Simulation summary

Crystal & Space group & Theory & Result \\
\hline
monoclinic C₁₂H₁₀N₄ & P2₁/c, monoclinic & r2SCAN+rVV10 & me* (DOS) 11 m₀; effective density of states in the conduction band at 300 K 9.8e+20 cm⁻³; energy separation to the next conduction band 0.00 eV; effective mass of a hole (m*h) 17 m₀; density-of-states mass md* for holes 13 m₀; effective density of states for holes at T = 300 K 1.2e+21 cm⁻³ \\
Sc2Ni3CuSi4 & P-4m2 & r²SCAN & ρλ product along the least favorable axis 14.5 ×10⁻¹⁶ Ω m² \\
Ta2CSb2 & R-3m & r2SCAN+rVV10 & reflectance at a wavelength of 450 nm 49 %; reflectance at a wavelength of 550 nm 53 %; reflectance at a wavelength of 633 nm 51 %; reflectance at a wavelength of 650 nm 51 % \\
Hf4Ti3 & P63/m & r²SCAN & calculated electronic band gap 0.0 eV \\